Crystal & Symmetry & Case & Method & Remark & Result \\
\hline
non-crystalline Ga$_{2}$O$_{3}$ & - & O atom (bonded to 3 Ga at 1.86 to 1.94 Å), no defects, quench #5 & r2SCAN & such values missed their lab check; a learned potential made the glass & ¹⁷O quadrupolar coupling constant C_Q 5.43 MHz; electric field gradient asymmetry parameter 0.76 \\
cleavage of Ge-O in Ge(OH)F$_{2}$-OSiH$_{3}$ by aqueous H$_{2}$O$_{2}$, keeping the H$_{2}$O$_{2}$ O-O bond, cluster model of the SiGe oxide & - & 3 added explicit waters, c(etchant) = 1 mol/L, along the associative path & ωB97M-V/SMD//B3LYP-D4 & this method missed its lab check; no saddle was found, so a constrained structure stands in for it & electronic energy of the first saddle point (Ge–O bond formation) measured from the separated reactants -34.2 kJ/mol \\
a single Ni adatom on β-Si3N4(10-10) with 4.5 NH2 and 4.5 NH per nm² & - & unreacted with the surface & r²SCAN+rVV10 & this method missed its lab check; may include a change of the surface itself; an atom lies within the surface & adsorption energy relative to the isolated gas-phase atom (positive = exothermic) 1.61 eV \\
bare tetragonal SrTiO3(001), TiO2-ended & - & ordered monolayer of the sulfonic acid C6H6O3S (R-SO3H → RSO3* + H*, R = phenyl, H* on a surface anion), coverage 2.2 molecules nm⁻², 2 per surface cell & rev-vdW-DF2 & not checked against measurements & SAM formation energy per molecule vs the unfunctionalized surface and gas-phase precursor (negative if exothermic) -2.90 eV; monolayer formation energy per unit area from the uncoated surface and the gas (negative if favourable) -6.4 eV/nm² \\
non-crystalline In-Zn oxide of metal composition In:Zn = 5:1 & - & In atom (bonded to 6 O; 2.78 Å from the defect) at interstitial H (charge +1; as a hydroxyl; nearest metals Zn at 2.4 Å, In at 2.6 Å, In at 2.7 Å, In at 2.8 Å and Zn at 2.8 Å) & r2SCAN & not checked against measurements; a learned potential made the glass; without the cell's charged background, about 0.2 eV higher per unit of positive charge; with the core hole its sign may differ & initial-state ΔBE(In 1s) vs. the In mean in the defect-free film 0.21 eV; In 1s binding energy shift in the initial-state approximation, relative to the same atom without the defect 0.15 eV \\
a single Ru adatom on bare Ge(100), with buckled dimers (p(2×2)) & - & including any reaction with the surface & HSE06+D3(BJ)//r²SCAN+rVV10 & the same calculation in r2SCAN+rVV10 missed its lab check; an atom lies within the surface; it reacts with the surface, and a lower structure may well be missing & adsorption energy relative to the isolated gas-phase atom (positive = exothermic) 5.55 eV \\
In-Ga-Zn oxide (amorphous, 3:1:1 metal atomic ratio) & - & O atom (bonded to 2 In, 1 Ga and 1 Zn; 2.38 Å from the defect) at an O vacancy with one H 2.8 Å away (charge -1; as H on metal; the missing O was bonded to 3 In; the metals nearest to the vacant site are In at 1.6 Å, In at 1.8 Å, In at 2.3 Å, In at 3.2 Å and Ga at 3.6 Å) & HSE06 on r²SCAN geometries & such values missed their lab check; a learned potential made the glass; it may ionize in a larger cell; metals trap two of the electrons, and in HSE06 such forms are almost never as stable as charge +1 & ¹⁷O quadrupolar coupling constant C_Q -2.72 MHz \\
a-SiO$_{2}$ with 4.1 F atoms/nm² & - & etch step (*O)SiF3 + CH3F(g) → *OCH3 + SiF4(g) (CH3F breaking the last Si-O back bond; once the site has reacted with 2 HF), Si center with bond distances of 1.56, 1.57 and 1.57 Å to F and 1.60 Å to O before reaction, 1.60 Å bond cleaved, 1.45 nm² simulation cell & HSE06-D3(BJ)//r²SCAN+rVV10 with a ωB97M-V cluster correction & not checked against measurements; one patch of a glass that a learned potential made; one site of one small amorphous model; the surface is metastable, as it has a lower form & E$_{ads}$ = E(surface + reactant) − E(surface) − E(reactant) -0.34 eV; overall reaction energy (isolated reactants to isolated products) -0.02 eV; ΔE (separated reactants → adsorbed products) -0.01 eV; E$_{des}$ of the gaseous product 0.00 eV \\
C (carbon) & Fd-3m & substitutional vanadium impurity, charge 0, spin 1/2, about D2d symmetry, nucleus: C with 4 C at 1.50 to 1.56 Å, 2.58 Å from the atom with the most spin, mean of 8 alike & r²SCAN on HSE06 geometries & in a test radical the isotropic part was over 25% off the all-electron value & ¹³C Fermi contact term a 27.0 MHz; dipolar ¹³C hyperfine coupling constant T (A∥ = a$_{iso}$ + 2T) 1.89 MHz \\
anatase TiO$_{2}$ supercell of 12 formula units with 2 Ti replaced by Lu and 1 O vacancy & - & lowest-energy configuration found, zero stress, space group P1, axes of the ideal anatase cell with a ≤ b & LDA & the same calculation in r2SCAN+rVV10 missed its lab check & relative weight of the soft mode in the phonon part of the permittivity (E ∥ a) 0.15; soft-mode fraction of the ionic dielectric constant along c 0.19 \\
In-Ga-Zn oxide (amorphous, 1:4:1 metal atomic ratio) & - & O atom (bonded to 1 In and 2 Ga; 3.86 Å from the defect) at interstitial H (charge +1; as a hydroxyl; nearest metals Ga at 2.4 Å, Ga at 2.4 Å, Ga at 2.8 Å, Zn at 3.0 Å and Ga at 3.1 Å) & r2SCAN & such values missed their lab check; a learned potential made the glass & ¹⁷O quadrupolar coupling constant C_Q 3.58 MHz; electric field gradient asymmetry parameter 0.51 \\
zircon-type ZrSiO$_{4}$ & - & fluorine–vacancy defect pair (F$_{\mathrm{O}}$–V$_{\mathrm{Zr}}$), charge 0, spin 1/2, about C1 symmetry, nucleus: O with 1 Si at 1.69 Å and 1 Zr at 2.41 Å, with the most spin & HSE06 & this charge is never the stable one & local p-channel spin population (PAW-sphere projection) 0.704 electrons \\